Q: What does r²SCAN linear response give for monoclinic gadolinium orthoniobate?
A: The spin-wave bandwidth (linear response) is 0.000 meV, the Curie-Weiss temperature from linear response is -4 K, the spin-wave speed c from linear-response exchange parameters is 0.10 km s⁻¹ and the Néel temperature in the mean-field approximation (linear response) is 3.0 K.

Q: What does r²SCAN linear response give for Ba3CrO5 in I4/mcm?
A: The spin-wave bandwidth (linear response) is 3 meV, the Curie-Weiss temperature from linear response is -3 K, the spin-wave speed c from linear-response exchange parameters is 1.44 km s⁻¹ and the Néel temperature in the mean-field approximation (linear response) is 9.0 K.